First-principles data

amorphous InGaZnO4, O atom (neighbours Zn at 1.96 Å (which has 4 O), In at 2.15 Å (5 O), In at 2.16 Å (5 O), Zn at 2.36 Å (6 O); H at 2.26 Å; 2.26 Å from the defect) at interstitial H (charge 0; as H on metal; nearest metals Zn at 1.7 Å, Zn at 1.8 Å, In at 2.4 Å, Zn at 2.5 Å and In at 3.2 Å) by HSE06 on r²SCAN geometries (remark: a learned potential made the glass; this form is never the stable one in HSE06) => ¹⁷O isotropic hyperfine coupling constant -32.0 MHz, smallest-magnitude ¹⁷O A-tensor principal component 0.0 MHz, intermediate-magnitude ¹⁷O A-tensor principal component 0.0 MHz, largest-magnitude principal value of the ¹⁷O hyperfine tensor -97.0 MHz
*CH2 + *O → *CH + *OH on Ru(0001) by harmonic transition-state theory on rev-vdW-DF2 (remark: this method missed its lab check on barriers) => 200 °C forward rate constant per site at unit coverages, log10(k/s⁻¹) 0.4, 300 °C forward rate constant per site at unit coverages, log10(k/s⁻¹) 2.7, 400 °C forward rate constant per site at unit coverages, log10(k/s⁻¹) 4.3, lg(k_rev/s⁻¹) at 300 °C, site-normalised, unit coverages 3.8
quartz (silica) [P3_221], S replacing O (SO) by r²SCAN => Bader charge of the S atom in charge state +1 -0.81 e, Bader charge of the S atom in charge state 0 -1.47 e, Bader charge of the S atom in charge state -2 -1.48 e
aluminum nitride (AlN), Ag interstitial (Ag(i)) by DD-RSH-CAM (remark: a lower state may be missing; this method missed its lab check on levels) => 300 K emission peak width (FWHM) for capture of a CBM electron by the +2 charge state 0.61 eV
monoclinic HfO2(-111) hydroxylated to 2.3 bridged and 2.3 terminal OH groups/nm², Hf atom (in Cl3Hf; bonded to 3 Cl, and to 3 O of the surface) of the adsorbed product of the step O-H* + HfCl4 → O-HfCl3* + HCl, at a coverage of 0.76/nm² by r²SCAN on r²SCAN+rVV10 geometries (remark: the product may have lower forms) => Hf Bader charge (ground state) 2.51 e, final-state Bader charge of Hf, including the core-hole charge 2.57 e, extra electrons in the adsorbate's Bader volumes with the core hole relative to the ground state (overestimate of charge transfer) 0.48
AlN(10-10) surface without adsorbates, neutral In atom on Al's site, 1.23 nm² surface cell by ωB97M-V//r²SCAN+rVV10 (remark: r2SCAN+rVV10 missed its lab check) => E_seg (layer 6 → top layer), negative if favorable -0.61 eV, segregation energy, 6th atomic layer → 2nd atomic layer (negative = favourable) 0.08 eV, ΔE_seg(L6→L3), negative for favourable segregation -0.16 eV, ΔE_seg (L6 → L4), <0 favourable -0.02 eV
amorphous indium gallium zinc oxide with an atomic ratio of In:Ga:Zn = 1:2:1, O atom (bonded to 3 In; 3.55 Å from the defect) at an O vacancy holding one H (charge -1; as H on metal; the missing O was bonded to 1 In, 2 Ga and 1 Zn; nearest metals Ga at 1.6 Å, In at 1.8 Å, Ga at 2.1 Å, Zn at 2.6 Å and Zn at 3.6 Å) by r²SCAN (remark: not checked against measurements; a learned potential made the glass; metals trap two of the electrons, and in HSE06 such forms are almost never as stable as charge +1; without the cell's charged background, about 0.2 eV higher per unit of positive charge; with the core hole its sign may differ) => O 1s BE shift (initial state only) vs. mean O BE of the defect-free film -0.58 eV, O 1s BE shift (initial state only, same atom, defective minus pristine) -0.44 eV
self-trapped holes (peroxide, charge state +2) in amorphous In-Ga-O (In:Ga = 1:5), localized within a few Å of an O site at the valence band maximum, originally coordinated by three Ga at 1.84, 1.89 and 1.95 Å by DD-PBE0 (remark: a learned potential made the glass; not checked against measurements, and a related check on crystals missed; one site in one model) => E_CBM - E(2+/0) 2.51 eV, E(2+/0) - E_VBM 1.81 eV
(110) surface of molybdenum with a 2×1 superstructure of oxygen in threefold hollows at half-monolayer coverage, surface O atom (bonded to 2 Mo, and to B of the adsorbate; 0.6 Å above the adsorbate-free surface's top heavy atom) beside reacted BCl3 (split into BCl2 (on Mo and O) and Cl (on Mo)), at a coverage of 0.89/nm² by r²SCAN on r²SCAN+rVV10 geometries (remark: other products may be lower) => O Bader charge (ground state) -1.46 e, final-state Bader charge of O, including the core-hole charge -0.90 e
otherwise clean Si(001)-2×1, strained by +1.5% in its plane, reaction SiH2* → SiH* + H* (decomposition of an adsorbed fragment; the group's H moves to a surface Si atom that is two bonds from its site) bridging the two atoms of one dimer (Si and Si), 2.44 nm² cell by r²SCAN+rVV10 (remark: the path was followed in a higher electronic state) => length of the newly formed H-Si bond in the product 1.49 Å
alpha-phase Al2O3 with a clean exposed (0001) plane, ordered monolayer of the phosphonic acid C6H6F9O3P (R-PO(OH)2 → RPO3H* + H*, R = 1H,1H,2H,2H-perfluorohexyl, H* on a surface anion), 3.41 molecules/nm², 2 per cell by rev-vdW-DF2 (remark: this kind of calculation missed its lab check; such changes were mostly too negative; protons moved, so the layer isn't quite the equation's product; includes a rearrangement of the surface) => coating-induced vacuum level shift without band bending 2.04 eV
bare Cu(111), ordered monolayer of the phosphonic acid C6H6F9O3P (R-PO(OH)2 → RPO3H* + ½ H2, R = 1H,1H,2H,2H-perfluorohexyl) by r²SCAN+rVV10 on rev-vdW-DF2 geometries (remark: this kind of calculation missed its lab check) => grafting density σ with minimum energy per molecule (σ = 2.6, 3.04 or 3.64) 3.64 molecules/nm²
a-In-Zn-O (cation ratio In:Zn = 1:3), O atom (neighbours Zn at 1.95 Å (which has 4 O), Zn at 1.99 Å (4 O), Zn at 2.00 Å (4 O), Zn at 2.02 Å (4 O); 2.69 Å from the defect) at interstitial H (charge 0; as H on metal; nearest metals Zn at 1.7 Å, Zn at 2.1 Å, Zn at 2.5 Å, Zn at 2.8 Å and Zn at 3.1 Å) by r²SCAN (remark: a learned potential made the glass; the structure isn't a minimum in HSE06; this form is never the stable one in HSE06) => local s spin magnetization inside the PAW sphere 0.003 electrons, p-orbital spin population in the atom's PAW sphere 0.075 electrons
dissociation of adsorbed Hacac into adsorbed acac and H on Ir(211), Hacac: acetylacetone (enol), acac: acetylacetonate by RPBE//rev-vdW-DF2 (remark: not checked against measurements) => reaction energy at infinite separation of the adsorbed species -0.67 eV
a free-standing (-111) film of 2 cation layers cut from monoclinic (P21/c) ZrO2, with 4 H2O taken up on each face per 44 Å² cell by r²SCAN on r²SCAN+rVV10 geometries (remark: the same calculation in r2SCAN+rVV10 missed its lab check) => surface formation energy (mean of both faces, relative to the crystal and free H2O at 0 K) -0.41 J m⁻², adsorption energy per H2O relative to the bare film (negative if favorable) -1.056 eV